DFT results

crystal, space group, case, theory, remark, result
4H-SiC, P6₃mc, "Au-on-Si substitution (AuSi), 2b site, 4-fold coordinated by C, average neighbour distance 1.89 Å, at the chemical potentials giving the lowest formation energy, μ_Au = 0 eV and μ_Si = -0.59 eV referenced to the elements", r²SCAN with HSE06 band edges, an unsure finite-size correction; not checked against measurements, "E_f(q = -3, EF = E_VBM) 12.87 eV"
t-ZrO₂, -, "In-on-Zr substitution (InZr), best-case growth conditions for incorporation, μ_In = -2.98 eV and μ_Zr = -8.96 eV with the elemental standard states as zero", r²SCAN with HSE06 band edges, not checked against measurements, "E_f(q = -1, EF = E_VBM) 3.09 eV; defect formation energy at mid-gap 0.24 eV"
Si, -, "substitutional F (FSi), best-case growth conditions for incorporation, μ_F = -4.24 eV and μ_Si = 0 eV with the elemental standard states as zero", r²SCAN with HSE06 band edges, an unsure finite-size correction; not checked against measurements, "E_f(q = -3, EF = E_VBM) 8.33 eV"
ferroelectric LiNbO₃, R3c, "Mo-on-Li substitution (MoLi), best-case growth conditions for incorporation, μ_Mo = 0 eV and μ_Li = -2.19 eV with the elemental standard states as zero", r²SCAN with HSE06 band edges, not checked against measurements, "E_f(q = +3, EF = E_VBM) -9.87 eV; E_f(q = +2, EF = E_VBM) -6.66 eV; E_f(q = +1, EF = E_VBM) -2.71 eV; E_f(q = 0, EF = E_VBM) 1.35 eV; E_f(q = -1, EF = E_VBM) 5.36 eV"
rutile SnO₂, -, "Sc-on-Sn substitution (ScSn), best-case growth conditions for incorporation, μ_Sc = -8.01 eV and μ_Sn = -3.41 eV with the elemental standard states as zero", r²SCAN with HSE06 band edges + a polaron self-interaction correction, not checked against measurements, "E_f(q = 0, EF = E_VBM) 2.08 eV"
bixbyite Dy₂O₃, -, "Ta interstitial (Taᵢ), optimal growth conditions for doping, Ta at 0 eV on a chemical-potential scale where the pure element is 0", r²SCAN with HSE06 band edges, a lower state may be missing; the guest's 4f shell is frozen; not checked against measurements, "E_f(q = +2, EF = E_VBM) -2.36 eV; E_f(q = +1, EF = E_VBM) 1.84 eV; E_f(q = 0, EF = E_VBM) 6.36 eV; E_f(q = -1, EF = E_VBM) 11.39 eV"
zinc-blende GeSi, F-43m, "interstitial Mn, in the growth that favours it most, with chemical potentials relative to the elements of -0.83 eV for Mn", r²SCAN with HSE06 band edges, a lower state may be missing; not checked against measurements, "E_f(q = +2, EF = E_VBM) 1.83 eV; E_f(q = +1, EF = E_VBM) 2.07 eV; E_f(q = 0, EF = E_VBM) 2.78 eV; E_f(q = -1, EF = E_VBM) 3.94 eV; defect formation energy at mid-gap 2.61 eV"
ZnInGaO4, R3m, "P on In's site, in the growth that favours it most, with chemical potentials relative to the elements of -1.35 eV for P and -0.02 eV for In", r²SCAN with HSE06 band edges, not checked against measurements, "E_f(q = +2, EF = E_VBM) -1.92 eV; defect formation energy at mid-gap 1.11 eV"